- W<sub>3</sub>NbS<sub>8</sub> (space group P-6m2, hexagonal), -2% uniaxial strain along [0001]: RPBE density of states within about 0.4 eV of the Fermi level 0.186 states/eV per atom
- TiCo<sub>2</sub>RuSi<sub>8</sub> (space group P4/mmm, tetragonal), on the lattice of RuCo2NiSi8: PBEsol density of states within about 0.4 eV of the Fermi level 0.470 states/eV per atom
- Hf2ZrNb3N6 (space group P3m1), -1% biaxial strain in the (0001) plane: WC density of states within about 0.4 eV of the Fermi level 0.370 states/eV per atom
- AlHf<sub>3</sub>C<sub>2</sub> MAX phase: optB88-vdW density of states within about 0.4 eV of the Fermi level 0.254 states/eV per atom
- Al<sub>6</sub>Re (space group Cmcm, orthorhombic): revPBE density of states within about 0.4 eV of the Fermi level 0.245 states/eV per atom
- Pt<sub>2</sub>TeSe<sub>3</sub> (space group P2/m, monoclinic), +1% biaxial strain in the (001) plane: PBE+D3(BJ) (remark: doubtful) density of states within about 0.4 eV of the Fermi level 0.292 states/eV per atom
- Hf6AlSiC4 (space group P-6m2), on the lattice of Ti6AlSiC4: WC density of states within about 0.4 eV of the Fermi level 0.264 states/eV per atom
- SnSe<sub>2</sub> (space group Fd-3m, cubic), on the lattice of SnS2: PBEsol (remark: doubtful) density of states within about 0.4 eV of the Fermi level 0.215 states/eV per atom
- NbMo<sub>2</sub>TiO<sub>8</sub> (space group Immm, orthorhombic): optB88-vdW density of states within about 0.4 eV of the Fermi level 0.440 states/eV per atom
- Co2Ni3Si10 (space group I4/mmm): PW91 density of states within about 0.4 eV of the Fermi level 0.180 states/eV per atom
- Sn<sub>3</sub>CuAu<sub>2</sub> (space group Cm, monoclinic), -3% biaxial strain in the (010) plane: PBEsol+D3(BJ) density of states within about 0.4 eV of the Fermi level 0.364 states/eV per atom
- Ta5MoN6 (space group P-6m2), +1.2% biaxial strain in the (0001) plane: WC density of states within about 0.4 eV of the Fermi level 0.173 states/eV per atom
- P (space group Cmce, orthorhombic): RPBE density of states within about 0.4 eV of the Fermi level 0.073 states/eV per atom
- FeNbO4 (space group Cmmm), spins ferromagnetic: LDA density of states within about 0.4 eV of the Fermi level 0.495 states/eV per atom, spin polarisation near the Fermi level -19.84 %, largest spin moment on one atom 3.710 μB
- MgIr6Ga6 (space group P6/mmm), at 16 GPa: LDA density of states within about 0.4 eV of the Fermi level 0.577 states/eV per atom
- Pt<sub>3</sub>VTe<sub>8</sub> (space group P2/m, monoclinic): r²SCAN density of states within about 0.4 eV of the Fermi level 0.340 states/eV per atom, spin polarisation near the Fermi level 23.96 %, largest spin moment on one atom 2.008 μB